According to LAK on r²SCAN geometries, an O atom (bonded to 2 Ga and 1 Zn at 1.84 to 2.06 Å) in reduced-density amorphous InGaZnO₄ (ρ = 5.24 g cm⁻³) (non-defective cell, melt-quench realization 8) (remark: such values missed their lab check; a learned potential made the glass) has an oxygen-17 quadrupolar coupling C_Q of 5.33 MHz.